formula & space group & case & theory & remark & result \\
\hline
monoclinic ZrO$_2$ & - & zinc substitutional on zirconium ($\mathrm{Zn_{Zr}}$), defect charge of -2 & r2SCAN & such values missed their lab check & average change in oxygen 1s binding energy from its perfect-crystal value for 2 atoms 2.0 Å from the defect center (initial-state approximation) -0.65 eV; O 1s binding energy shift from the defect-free crystal in the initial-state approximation, for one atom 2.2 Å from the defect centre (lower value of 2 site types at this distance) -0.70 eV; initial-state O 1s core-level binding energy shift relative to the pristine crystal for an atom 2.2 Å from the defect center (higher value of 2 inequivalent site types at that distance) -0.61 eV; initial-state ΔBE(O 1s) vs. defect-free crystal (single atom at r = 2.3 Å from defect center) -0.78 eV; initial-state ΔBE(O 1s) vs. defect-free crystal (single atom at r = 2.4 Å from defect center) -0.58 eV; initial-state ΔBE(O 1s) vs. defect-free crystal (single atom at r = 2.6 Å from defect center) -0.82 eV \\
InGaZnO$_4$ & P2/m, monoclinic & aluminum substitutional on gallium adjacent to a magnesium substitutional on zinc ($\mathrm{Al_{Ga}}$–$\mathrm{Mg_{Zn}}$), Ga/Zn row ordering, q = 0 & r2SCAN & such values missed their lab check & initial-state ΔBE(O 1s) vs. defect-free crystal (single atom at r = 0.9 Å from defect center) -0.55 eV; initial-state ΔBE(O 1s) vs. defect-free crystal (single atom at r = 2.4 Å from defect center) -0.24 eV; average change in oxygen 1s binding energy from its perfect-crystal value for 2 atoms 2.5 Å from the defect center (initial-state approximation) -0.25 eV; initial-state ΔBE(O 1s) vs. defect-free crystal (single atom at r = 2.6 Å from defect center) -0.24 eV; O 1s binding energy shift from the defect-free crystal in the initial-state approximation, for one atom 2.7 Å from the defect centre (lower value of 2 site types at this distance) 0.01 eV; initial-state O 1s core-level binding energy shift relative to the pristine crystal for an atom 2.7 Å from the defect center (higher value of 2 inequivalent site types at that distance) 0.10 eV \\
ordered Hf$_{0.5}$Zr$_{0.5}$O$_2$ & Pc, monoclinic & carbon substitutional on oxygen ($\mathrm{C_{O}}$), ferroelectric orthorhombic phase with alternating (001) planes of Hf and Zr, q = +2, at the O site neighboring 2 Hf at 2.12–2.24 Å and 2 Zr at 2.15–2.26 Å & r2SCAN & such values missed their lab check & O 1s binding energy shift from the defect-free crystal in the initial-state approximation, for one atom 2.0 Å from the defect centre (lower value of 2 site types at this distance) 1.86 eV; initial-state O 1s core-level binding energy shift relative to the pristine crystal for an atom 2.0 Å from the defect center (higher value of 2 inequivalent site types at that distance) 1.95 eV; O 1s binding energy shift from the defect-free crystal in the initial-state approximation, for one atom 2.6 Å from the defect centre (lower value of 2 site types at this distance) 0.17 eV; initial-state O 1s core-level binding energy shift relative to the pristine crystal for an atom 2.6 Å from the defect center (higher value of 2 inequivalent site types at that distance) 0.36 eV; initial-state ΔBE(O 1s) vs. defect-free crystal (single atom at r = 2.7 Å from defect center) 0.49 eV; initial-state ΔBE(O 1s) vs. defect-free crystal (single atom at r = 2.8 Å from defect center) 0.19 eV \\
monoclinic HfO$_2$ & - & carbon substitutional on oxygen adjacent to a carbon substitutional on oxygen ($\mathrm{C_{O}}$–$\mathrm{C_{O}}$), q = -2, 4-fold and 3-fold coordinated O sites, host O–Hf bond lengths 2.14–2.25 Å and 2.04–2.14 Å, respectively & r2SCAN & such values missed their lab check & initial-state ΔBE(O 1s) vs. defect-free crystal (single atom at r = 2.6 Å from defect center) -0.71 eV; initial-state ΔBE(O 1s) vs. defect-free crystal (single atom at r = 2.8 Å from defect center) -0.56 eV; average change in oxygen 1s binding energy from its perfect-crystal value for 2 atoms 3.0 Å from the defect center (initial-state approximation) -0.44 eV; initial-state ΔBE(O 1s) vs. defect-free crystal (single atom at r = 3.2 Å from defect center) -0.24 eV; initial-state ΔBE(O 1s) vs. defect-free crystal (single atom at r = 3.3 Å from defect center) -0.31 eV; O 1s binding energy shift from the defect-free crystal in the initial-state approximation, for one atom 3.4 Å from the defect centre (lower value of 2 site types at this distance) -0.41 eV \\
alpha-Al$_2$O$_3$ & - & molybdenum at an interstitial site ($\mathrm{Mo_{i}}$), defect charge of 0 & r2SCAN & such values missed their lab check & average change in oxygen 1s binding energy from its perfect-crystal value for 6 atoms 2.2 Å from the defect center (initial-state approximation) 0.06 eV; initial-state ΔBE(O 1s) vs. defect-free crystal (single atom at r = 3.3 Å from defect center) -0.02 eV; average change in oxygen 1s binding energy from its perfect-crystal value for 6 atoms 3.6 Å from the defect center (initial-state approximation) 0.34 eV \\
quartz (SiO$_2$) & P3$_2$21, trigonal & carbon substitutional on silicon adjacent to a germanium substitutional on silicon ($\mathrm{C_{Si}}$–$\mathrm{Ge_{Si}}$), defect charge of 0 & r2SCAN & such values missed their lab check & initial-state ΔBE(O 1s) vs. defect-free crystal (single atom at r = 4.3 Å from defect center) 0.10 eV; initial-state ΔBE(Si 2p) vs. defect-free crystal (single atom at r = 4.4 Å from defect center) 0.07 eV \\
rutile SnO2 & P42/mnm & In on Sn's site next to Sb on Sn's site, charge 0 & r2SCAN & such values missed their lab check & average change in oxygen 1s binding energy from its perfect-crystal value for 2 atoms 1.3 Å from the defect center (initial-state approximation) 0.05 eV; initial-state ΔE$_B$(O 1s) w.r.t. perfect crystal (avg. of 2 atoms at r = 2.6 Å from defect center, lower-valued of 2 site types at this r) -0.37 eV; initial-state ΔE$_B$(O 1s) w.r.t. perfect crystal (avg. of 2 atoms at r = 2.6 Å from defect center, higher-valued of 2 site types at this r) 0.35 eV; average change in oxygen 1s binding energy from its perfect-crystal value for 2 atoms 3.4 Å from the defect center (initial-state approximation) 0.50 eV; average change in oxygen 1s binding energy from its perfect-crystal value for 2 atoms 3.5 Å from the defect center (initial-state approximation) -0.53 eV; average change in oxygen 1s binding energy from its perfect-crystal value for 2 atoms 3.9 Å from the defect center (initial-state approximation) 0.01 eV \\
beta-Ga2O3 & C2/m & Bi on Ga's site, charge +2, on the Ga site with 6 O at 1.94 to 2.07 Å & r2SCAN & such values missed their lab check & mean initial-state O 1s binding energy shift from the pristine crystal for 3 atoms at 2.1 Å from the defect centre, 3rd highest in value of 3 inequivalent sets there 1.50 eV; oxygen 1s initial-state chemical shift in binding energy, referenced to the perfect lattice, for the atom with the 2nd highest value among 3 distinct kinds lying 2.1 Å from the centre of the defect 1.61 eV; oxygen 1s initial-state chemical shift in binding energy, referenced to the perfect host and averaged over the 2 atoms in the highest-valued of 3 distinct sets located 2.1 Å from the centre of the defect 1.79 eV; initial-state ΔBE(O 1s) vs. defect-free crystal (single atom at r = 3.3 Å from defect center) 0.90 eV; initial-state ΔBE(O 1s) vs. defect-free crystal (single atom at r = 3.4 Å from defect center) 0.78 eV \\
wurtzite ZnO & - & nitrogen substitutional on oxygen adjacent to lithium at an interstitial site ($\mathrm{N_{O}}$–$\mathrm{Li_{i}}$), defect charge of 0 & r2SCAN & such values missed their lab check & average change in oxygen 1s binding energy from its perfect-crystal value for 2 atoms 2.4 Å from the defect center (initial-state approximation) 0.06 eV; average change in oxygen 1s binding energy from its perfect-crystal value for 2 atoms 2.8 Å from the defect center (initial-state approximation) -0.01 eV; initial-state ΔBE(O 1s) vs. defect-free crystal (single atom at r = 3.4 Å from defect center) -0.02 eV; initial-state ΔBE(O 1s) vs. defect-free crystal (single atom at r = 3.5 Å from defect center) 0.15 eV; initial-state ΔBE(O 1s) vs. defect-free crystal (single atom at r = 4.1 Å from defect center) -0.14 eV; average change in oxygen 1s binding energy from its perfect-crystal value for 2 atoms 4.9 Å from the defect center (initial-state approximation) 0.14 eV \\
cubic Y2O3 & Ia-3 & Si on Y's site next to interstitial O, charge -1, on the Y site with 6 O at 2.25 to 2.33 Å & r2SCAN & such values missed their lab check & initial-state ΔBE(O 1s) vs. defect-free crystal (single atom at r = 1.4 Å from defect center) -0.09 eV; initial-state ΔBE(O 1s) vs. defect-free crystal (single atom at r = 1.6 Å from defect center) 0.52 eV; initial-state ΔBE(O 1s) vs. defect-free crystal (single atom at r = 1.7 Å from defect center) 0.62 eV; initial-state ΔBE(O 1s) vs. defect-free crystal (single atom at r = 1.8 Å from defect center) 0.70 eV; initial-state ΔBE(O 1s) vs. defect-free crystal (single atom at r = 3.4 Å from defect center) -0.86 eV; O 1s binding energy shift from the defect-free crystal in the initial-state approximation, for one atom 3.5 Å from the defect centre (lower value of 2 site types at this distance) -0.82 eV \\
α-quartz GeO2 & P3121 & B on Ge's site, charge -1 & r2SCAN & such values missed their lab check & average change in oxygen 1s binding energy from its perfect-crystal value for 2 atoms 3.6 Å from the defect center (initial-state approximation) -0.74 eV; initial-state ΔBE(O 1s) vs. defect-free crystal (single atom at r = 3.9 Å from defect center) -0.68 eV \\
bixbyite In$_2$O$_3$ & Ia$\bar{3}$, cubic & nitrogen substitutional on oxygen adjacent to an indium vacancy ($\mathrm{N_{O}}$–$\mathrm{V_{In}}$), net charge +2, at the In lattice position having 6 O atoms 2.13 to 2.23 Å away & r2SCAN & such values missed their lab check & initial-state ΔBE(O 1s) vs. defect-free crystal (single atom at r = 3.4 Å from defect center) 1.20 eV; initial-state ΔBE(O 1s) vs. defect-free crystal (single atom at r = 3.6 Å from defect center) 0.95 eV; initial-state ΔBE(O 1s) vs. defect-free crystal (single atom at r = 3.9 Å from defect center) 0.84 eV; initial-state ΔBE(O 1s) vs. defect-free crystal (single atom at r = 4.6 Å from defect center) 0.69 eV \\